DFT results

At the vdW-DF2 level, ordered Cd₀.₂₅Zn₀.₇₅Se₀.₇₅Te₀.₂₅ in No. 160 shows an elastic constant C33 of 69.58 GPa, an elastic constant C44 of 14.40 GPa, a Poisson's ratio (Hill average) of 0.314, a longitudinal speed of sound in a polycrystal of 3.642 km/s, a transverse speed of sound in a polycrystal of 1.896 km/s and an elastic Debye temperature of 205.0 K.